| Crystal | Symmetry | System | Method | Remark | Result |
|---|---|---|---|---|---|
| the gas-phase reaction Al(CH3CH(CH2)CH3)2I → AlI + CH3CH(CH3)CH2CH2CH(CH3)CH3 | - | - | CCSD(T)//PBE0-D3(BJ) | not checked against measurements | heat of reaction, ΔH, at 298 K 92.0 kJ/mol |
| layered hexagonal GaN doped with 33.3 cat% In, held flat | - | clamped to the wurtzite phase's (0001) plane at 0% biaxial strain, one quasi-random Ga32In16N48 cell | PBEsol | not checked against measurements | energy above the wurtzite film 497.8 meV per formula unit |
| H$_2$(ads) on clean Rh(111) | - | coverage 1.01 per nm², intact | r2SCAN+rVV10 | this method missed its lab check; partly dissociated, with a bond stretched by over 18%; at best metastable, as a reacted form is lower in r2SCAN+rVV10 | electronic adsorption energy ΔE$_{ads}$, exothermic negative -0.64 eV |
| Si$_{28}$B$_{24}$N$_{54}$C$_8$H$_{10}$ model of amorphous SiBCN with 8 at.% hydrogen | - | one Ar atom, at one cell's bottleneck, in a ring of 4 Si, 3 B and 7 N atoms, centred 1.73 Å from the nearest atom of the undisturbed glass, closest contact Ar to H 2.07 Å | r2SCAN+rVV10 | the glass is a bond-switching model | diffusion jump length λ 6.3 angstrom; net displacement of the most displaced host atom in the barrier-crossing event 0.6 angstrom; single-hop migration barrier from the shallower site (coarser settings) 2.99 eV; energy barrier for that single jump from its lower-energy side at coarser settings 3.10 eV |
| reaction [TiCl(H$_2$O)$_5$]³⁺ + Cl⁻ ⇌ [TiCl$_2$(H$_2$O)$_4$]²⁺ + H$_2$O in aqueous solution | - | - | r2SCAN-D4/SMD//B3LYP-D4 with no outer waters | the same calculation in ωB97M-V/SMD missed its lab check; the method's mean absolute error on like measurements is 8.8 log units | decadic logarithm of the complexation constant at 25 °C 18.6 |
| fluorinated monoclinic HfO2(-111), with 18.3 F per nm² | - | reaction HfBr2* + 2 F* → Hf vacancy + HfF2Br2(g) at a top Hf atom (originally bonded to already come out onto the surface, 6.3 Å from its site, and has 6 F), in a rebuilt form of the surface, 1.31 nm² cell | ωB97M-V//r2SCAN+rVV10 | not checked against measurements; the surface has many rebuilt forms, and lower ones may exist; the surface is metastable, as it has a lower form | desorption energy (E$_{des}$) of the etch product 3.10 eV |
| polar orthorhombic (Pca21) ZrO$_2$ with Y on 6.25% of the cation sites and Ta on 6.25% of the cation sites | - | (001) film at -2% biaxial strain, one quasi-random Zr28Y2Ta2O64 cell, uniform polarization reversal with oxygen crossing the cation planes, through Pbcm | PBEsol | the same calculation in r2SCAN+rVV10 missed its lab check; real films switch at far lower fields | intrinsic coercive field for forward switching, from the steepest slope of the energy path 15.3 MV/cm; ideal coercive field from the steepest point of the switching energy profile, backward 15.5 MV/cm |
| atomic Rh adsorbed on Al/Rh-terminated RhAl(110) | - | - | RPBE//rev-vdW-DF2 | the same calculation in rev-vdW-DF2 missed its lab check | formation energy against Rh(s) 0.76 eV |
| gaseous SnCl2(SMe2) | - | name: dichloro(dimethyl sulfide)tin | ωB97M-V//ωB97X-D3(BJ) | - | cation relaxation energy (E$_{relaxed}$ − E$_{neutral}$ geometry) -0.42 eV |
| decomposition of chemisorbed or physisorbed SiH$_3$Cl to surface-bound SiH$_3$ and Cl on Ni/Si-terminated NiSi(111) | - | - | optB88-vdW//rev-vdW-DF2 | not checked against measurements | reaction energy relative to isolated adsorbed species, without coadsorbate interactions -1.30 eV |
| beta-Si$_3$N$_4$ | P6$_3$/m | substitutional germanium on the silicon site next to substitutional carbon on the nitrogen site, charge 0, spin 1/2, on the N site with 3 Si at a mean 1.73 Å, about Cs symmetry, nucleus: Ge with 3 N at 1.82 Å and 1 C at 1.86 Å, part of the defect, 1.86 Å from the atom with the most spin | HSE06 | the isotropic part lacks core polarization | smallest-magnitude principal value of the ⁷³Ge hyperfine tensor 20.3 MHz; principal HFCC A(⁷³Ge), intermediate in magnitude 21.7 MHz; ⁷³Ge A-tensor eigenvalue of largest magnitude 23.1 MHz |
| an isolated pair of neutral Si and Se atoms | - | lowest electronic state found | scalar-relativistic r2SCAN | - | energy of the HOMO with the atoms 1.8 Å apart -6.64 eV; energy of the HOMO with the atoms 2 Å apart -6.91 eV |
| SiF(ads) + H(ads) → HF(ads) + Si(ads) on Si-terminated tetragonal WSi$_2$(112) | - | - | rev-vdW-DF2 | not checked against measurements; the surface itself rearranges | reaction energy relative to isolated adsorbed species, without coadsorbate interactions 1.44 eV |
| amorphous In-Ga-Zn oxide (In:Ga:Zn = 1:2:1) | - | Ga atom (bonded to 5 O; 2.39 Å from the defect) at interstitial H (charge +1; as a hydroxyl; nearest metals Ga at 2.4 Å, Ga at 2.4 Å, Zn at 2.4 Å, Ga at 2.7 Å and Zn at 2.9 Å) | r2SCAN | such values missed their lab check; a learned potential made the glass; the sign means little, as η is near 1 | ⁷¹Ga C_Q -4.9 MHz; η (EFG) 0.91 |
| dissociation of adsorbed CH$_2$NCH$_2$ into adsorbed CH$_2$NCH and H on Mo/Si-terminated tetragonal MoSi$_2$(110) | - | - | r2SCAN+rVV10//rev-vdW-DF2 | not checked against measurements | reaction energy relative to isolated adsorbed species, without coadsorbate interactions 0.22 eV |
| InGaZnO$_4$ with an amorphous structure | - | O atom (neighbours Ga at 1.82 Å (which has 4 O), Zn at 1.92 Å (4 O), Zn at 2.01 Å (4 O); 3.04 Å from the defect) at an O vacancy holding two H (charge 0; as two H on metals; the missing O was bonded to 1 Ga and 3 Zn; nearest metals Zn at 1.7 Å, Zn at 1.9 Å, Zn at 2.5 Å, Ga at 3.1 Å and In at 3.4 Å) | r2SCAN | such values missed their lab check; a learned potential made the glass | electric quadrupole coupling constant C_Q of the O-17 nucleus 4.89 MHz; η (EFG) 0.81 |
| gaseous Pt(PMe3) | - | name: (trimethylphosphine)platinum | binary-encounter-Bethe (BEB) theory on Hartree-Fock orbitals with an ωB97M-V threshold | not checked against measurements; its ionization threshold is unsure; Hartree-Fock's electronic state may differ from DFT's | total electron-impact ionization cross section at 50 eV 19.9 Å²; total electron-impact ionization cross section at 70 eV 20.6 Å²; total electron-impact ionization cross section at 100 eV 19.8 Å²; total electron-impact ionization cross section at 200 eV 15.5 Å²; total electron-impact ionization cross section at 500 eV 9.01 Å²; total electron-impact ionization cross section at 1000 eV 5.44 Å² |
| gas-phase dissociative electron attachment e⁻ + SeCl(OiPr) → SeCl + OiPr⁻ | - | - | ωB97M-V//ωB97X-D3(BJ) | not checked against measurements | thermochemical threshold at 0 K 0.63 eV |
| perovskite BaSnO3 | - | (111) film at +2% biaxial strain, space group R-3m, pseudocubic axes a ≤ b ≤ c | PBEsol on r2SCAN+rVV10 geometries | not checked against measurements; functionals give different space groups | mean Z*$_{aa}$(Ba) 2.76 e; average Ba Born charge Z* parallel to b 2.76 e; mean barium Born dynamical charge along c 2.76 e; mean Z*$_{aa}$(Sn) 4.48 e; average Sn Born charge Z* parallel to b 4.48 e; mean tin Born dynamical charge along c 4.48 e |
| interstitial carbon at the coincidence boundary between Al$_3$Sc(111) and the N-terminated (0001) surface of WC-type TaN | - | most stable site, one solute atom per 0.87 nm², matched at 1:4 surface cells, rotated by 0°, TaN strained by -1.6% and -1.6% | r2SCAN | an idealized interface, with no sites tried inside the TaN | nearest Al neighbor distance of the C solute 2.02 angstrom; nearest Sc neighbor distance of the C solute 2.14 angstrom; nearest N neighbor distance of the C solute 2.59 angstrom; QTAIM charge of the C solute -3.22 e; carbon solute atomic volume from Voronoi analysis 9.0 Å3 |
| HfO$_2$/SiO$_2$/Si(001) stack with Al doping in the dielectric | - | O atom (bonded to 2 Si at 1.62 to 1.63 Å with an angle of 143°; 3.3 Å from the defect's centre; 1.0 Å into the amorphous SiO2 from the Si/SiO2 interface at the channel's lower face) at a Si dangling bond (backed by three Si) (charge +1; 1.0 Å into the Si from the Si/SiO2 interface at the channel's lower face) in a stack | HSE06 ΔSCF | atoms' shifts narrowly missed their lab check; one small model of the interface | change in the same atom's O 1s binding energy on introducing the defect 0.23 eV |
| surface reaction AlH$_3$Cl* + NiCl* ⟶ AlH$_2$Cl* + NiHCl* on the Al/Ni-terminated NiAl(110) slab | - | - | r2SCAN+rVV10//rev-vdW-DF2 | this method puts whole depositions too far uphill | reaction energy relative to isolated adsorbed species, without coadsorbate interactions -0.26 eV |
| Si | - | selenium-vacancy complex, net spin 2 μB at charge 0 and 1 μB at charge -1 | HISS | the spin is unsure; such values missed their lab check | vertical photoionization energy for electron emission from charge state -1 0.26 eV; vertical luminescence energy for valence-band hole capture, initial defect charge -1 1.16 eV |
| rupture of the Si–N linkage of Si(OH)$_3$–NHSiH$_3$ (a molecular model of silicon nitride) on reaction with the F⁻ ion in water | - | 3 further explicit waters, etchant at 1 mol/L, associative path | PBE0-D3(BJ)/SMD//B3LYP-D4 | this method missed its lab check | G$_{rel}$ of the 4th TS (Si–N bond-breaking step, 25 °C, separated reactants as reference) 50.9 kJ/mol; Gibbs free energy change from the separated reactants to the product complex at 25 °C -7.4 kJ/mol |
| lutetium silicide LuSi | Cmcm | silicon vacancy | PBEsol + defect scattering theory | not checked against measurements | isotropic average of the dilute-limit defect resistivity per at.% 56.9 μΩ cm per at.% |
| clean beta-phase Ga$_2$O$_3$(010) substrate after H$_2$ adsorption | - | coverage 0.73 per nm², reacted: split into H (on Ga) and H (on O), 1 H-H bond opened | rev-vdW-DF2//r2SCAN+rVV10 | the surface is metastable, as it has a lower form; other products may be lower | reactive adsorption energy relative to the gas-phase molecule (negative = exothermic) -0.90 eV |
| single cobalt atom on the (0001) face of titanium | - | - | PBEsol | the same calculation in r2SCAN+rVV10 missed its lab check on metal adatoms; the program warned about an electronic state; functionals disagree on its spin | E$_{ads}$ (vs. isolated atom, negative = bound) -5.768 eV |
| SbMe3 adsorbed on bare Cu(111) | - | coverage 1.14 per nm², intact | r2SCAN+rVV10 | - | total Bader charge summed over the adsorbate atoms, net of nuclear charge 0.28 e; adsorbate-induced work function change -1.24 eV |
| amorphous WO$_3$ with an OH density of 4.1 nm⁻², as a model of native W oxide | - | full inhibitor layer of trimethoxy(propyl)silane (bound by Si(nPr)(OMe)3 + H* → SiC5H13O2* + CH4O), 1.46 nm² cell, 2.0 molecules per nm² | HSE06-D3(BJ)//r2SCAN+rVV10 | r2SCAN+rVV10 missed its lab check on layers' densities and losses; one patch of a glass that a learned potential made | average reaction energy per molecule -0.81 eV; reaction energy of re-inserting the least stable molecule into the layer -0.68 eV |
| wurtzite Al$_{0.83}$Sc$_{0.17}$N doped with 4.17% La on the cation sites | - | stress-free, one quasi-random Al38Sc8La2N48 cell | PBEsol | not checked against measurements | lattice constant a 3.219 angstrom; c lattice parameter 5.063 angstrom |
| wurtzite ZnO | P63mc | Se on O's site, charge +1, spin 1/2, about C1 symmetry, nucleus: O with 4 Zn at 1.95 to 1.99 Å, 3.29 Å from the atom with the most spin | r2SCAN on HSE06 geometries | in a test radical the isotropic part was over 25% off the all-electron value | isotropic part of the ¹⁷O hyperfine tensor -7.89 MHz; axial component of the ¹⁷O hyperfine tensor, (A∥ − A$_{iso}$)/2 -6.60 MHz |
| Os-Al compound OsAl | Pm-3m | randomly placed Os atoms on Al sites, 6.1 per 100 lattice sites, or 12% of the Al sites | PBEsol | run without spin, though such a defect may be magnetic | density of states at the Fermi level 0.71 states/(eV atom) |